{"formula": "ordered Cd₀.₇₅Zn₀.₂₅Se", "sg": "R3m", "xc": "PET-OMat-S (machine-learned potential)", "ΔHf [eV per atom]": -0.63}
{"formula": "Cu₂PbSe₂Te", "sg": "Imm2", "xc": "DFT (LDA)", "remark": "doubtful: it includes the strain energy of another functional's geometry", "ΔHf [eV per atom]": -0.10}
{"formula": "Sr2ZnSi3", "sg": "Cm", "xc": "DFT-r2SCAN", "ΔHf [eV per atom]": -0.34}
{"formula": "NiAg2Sn2", "sg": "P-6m2", "xc": "DFT-PBEsol", "ΔHf [eV per atom]": -0.09}
{"formula": "Au₂RhTa", "sg": "P4/mmm", "xc": "DFT-PBEsol", "ΔHf [eV per atom]": -0.01}
{"formula": "ordered Hg₀.₃₇₅Zn₀.₆₂₅S₀.₆₂₅Se₀.₃₇₅", "sg": "P3m1", "xc": "MS-PBEl", "remark": "doubtful: it includes the strain energy of another functional's geometry", "ΔHf [eV per atom]": -0.44}
{"formula": "ordered Sc₀.₂₅In₀.₅Al₀.₂₅N", "sg": "R3̄m", "xc": "OFR2", "ΔHf [eV per atom]": -0.78}
{"formula": "potassium cyanamide", "sg": "C2/m", "xc": "SCAN+rVV10", "ΔHf [eV per atom]": -0.67}
{"formula": "La₂RhSe", "sg": "R3̄m", "xc": "DFT-HSE06", "ΔHf [eV per atom]": -1.49}
{"formula": "KNbO₂", "sg": "R3m", "xc": "vdW-DF-cx", "ΔHf [eV per atom]": -2.37}
{"formula": "Fe₃Ge₃Hf₂Ru₃Ti", "sg": "Imm2", "xc": "vdW-DF2", "ΔHf [eV per atom]": -0.34}
{"formula": "NbReTa₂", "sg": "Fm3̄m", "xc": "DFT-PBEsol", "ΔHf [eV per atom]": -0.24}
{"formula": "GaIr₃La₂", "sg": "R3̄m", "xc": "SCAN+rVV10", "remark": "doubtful: it includes the strain energy of another functional's geometry", "ΔHf [eV per atom]": -0.81}
{"formula": "Au₃Mg₂Sc₂Zn", "sg": "P4̄m2", "xc": "DFT-PBEsol", "ΔHf [eV per atom]": -0.66}
{"formula": "AuTiZr₂", "sg": "P4₂/mmc", "xc": "MS-B86bl", "remark": "doubtful: it includes the strain energy of another functional's geometry", "ΔHf [eV per atom]": -0.39}
{"formula": "F₄In₃LuO₄", "sg": "P1", "xc": "DFT-r2SCAN", "ΔHf [eV per atom]": -2.73}
{"formula": "Hf₂Sb₃Sn", "sg": "P4̄m2", "xc": "AM05", "remark": "doubtful: it includes the strain energy of another functional's geometry", "ΔHf [eV per atom]": -0.42}
{"formula": "CeCuSeTe", "sg": "R3̄m", "xc": "DFT (LDA)", "remark": "doubtful: it includes the strain energy of another functional's geometry", "ΔHf [eV per atom]": -0.89}
{"formula": "In₂La₃Zn", "sg": "P4/mmm", "xc": "DFT-r2SCAN", "ΔHf [eV per atom]": -0.54}
{"formula": "GeHgS", "sg": "P3m1", "xc": "rVV10", "ΔHf [eV per atom]": -0.23}
{"formula": "Ni₃O₂Se₄", "sg": "R3", "xc": "r²SCAN+rVV10", "ΔHf [eV per atom]": -0.28}
{"formula": "ordered Rb₀.₅K₀.₅AgSe", "sg": "P4mm", "xc": "DFT-r2SCAN", "ΔHf [eV per atom]": -0.79}
{"formula": "Pd₈TiV", "sg": "P4/m", "xc": "MS-PBEl", "remark": "doubtful: it includes the strain energy of another functional's geometry", "ΔHf [eV per atom]": -0.39}
{"formula": "Al₂PtTi", "sg": "P4/mmm", "xc": "RPA@r²SCAN", "ΔHf [eV per atom]": -0.77}